Simulation summary

PBEsol predicts that the band of the C-C stretch of CH3 bonded to C (2 modes per cell) at the reacting site after the step ZnEt2 → ZnEt* + Et* on bare Ir(111) (1.0 nm² cell) (remark: the product may have lower forms) has a mean bond length ⟨r⟩ of the stretching bonds of 1.515 angstrom.
PBEsol predicts that the band of the Si-O stretch of O bonded to Mo and Si (mixed with the Mo-O stretch of O bonded to Mo and Si; one mode per cell) at the reacting site before the step O-MoCl3(OH)* + H2O → O-MoCl2(OH)2* + HCl (earlier: MoCl5 binds at O-H and loses Cl as HCl, then H2O replaces the grafted group's Cl with OH, releasing HCl) on hydroxylated α-cristobalite SiO<sub>2</sub>(101) (single silanols, 4.9 OH/nm²) (1.6 nm² per periodic cell) has a mean bond length ⟨r⟩ of the stretching bonds of 1.673 angstrom.
rev-vdW-DF2 gives the band of the Mo-F stretch of F bonded to Mo and W (4 modes per cell) at the reacting site after the step WF6 → WF5* + F* on Mo(110) with no preadsorbed species (1.1 nm² per periodic cell) (remark: the product may have lower forms) a mean bond length ⟨r⟩ of the stretching bonds of 2.214 angstrom.
PBEsol predicts that the band of the C-C stretch of CH3 bonded to C (mixed with the N-C stretch of CH2 bonded to C and N; the 3rd highest in wavenumber of 3 such; 2 modes per cell) at the reacting site after the step Hf(NEtMe)4 → Hf(NEtMe)3* + NEtMe* on bare buckled-dimer Si(100)-p(2×2) surface (1.2 nm² per periodic cell) (remark: the product may have lower forms) has a mean bond length ⟨r⟩ of the stretching bonds of 1.520 angstrom.
r2SCAN+rVV10 gives the band of the O-H stretch of OH bonded to two Hf (the lower in wavenumber of 2 such; one mode per cell) at the reacting site after the step O-HfCl3* + H2O → O-HfCl2(OH)* + HCl (earlier: HfCl4 binds at O-H and loses Cl as HCl) on amorphous HfO2 with 6.7 OH per nm² (1.2 nm² cell) (remark: one small patch, and a learned potential made the glass; the product may have lower forms) a mean bond length ⟨r⟩ of the stretching bonds of 0.968 angstrom and a Cartesian interatomic force constant along the bond of 47.2 eV/Å².
r2SCAN+rVV10 gives the band of the symmetric N-H stretch of weakly hydrogen-bonded NH2 bonded to Si (5 modes per cell) at the reacting site before the step Ru(dmbd)(CO)3 → Ru(dmbd)(CO)2* + CO (dmbd = 2,3-dimethylbutadiene) on β-Si<sub>3</sub>N<sub>4</sub>(0001) with NH<sub>2</sub> and NH coverages of 6.0 and 6.0 nm⁻² (1.5 nm² per periodic cell) a mean bond length ⟨r⟩ of the stretching bonds of 1.011 angstrom, a Cartesian interatomic force constant along the bond of 41.8 eV/Å² and a hydrogen-to-nitrogen distance in the hydrogen bond of 2.24 angstrom.
PBEsol predicts that the band of the In-O stretch of O bonded to Ga, In and Sn (mixed with the Sn-O stretch of O bonded to Ga, In and Sn; one mode per cell) at the reacting site before the step O-SnMe3* + H2O → O-SnMe2(OH)* + CH4 (earlier: SnMe4 binds at O-H and loses Me as CH4) on a-InGaZnO<sub>4</sub> surface at a coverage of 6.9 OH/nm² (1.2 nm² per periodic cell) (remark: one small patch, and a learned potential made the glass) has a mean bond length ⟨r⟩ of the stretching bonds of 2.155 angstrom.
PBEsol gives the band of the antisymmetric Rh-O stretch of O bonded to C and three Rh (mixed with the skeletal bend at Rh bonded to O and 9 Rh; 2 modes per cell) at the reacting site before the step OMe* → O* + CH3* (earlier: OMe is adsorbed alone) on Rh(111) with no preadsorbed species (1.0 nm² per periodic cell) a mean bond length ⟨r⟩ of the stretching bonds of 2.117 angstrom.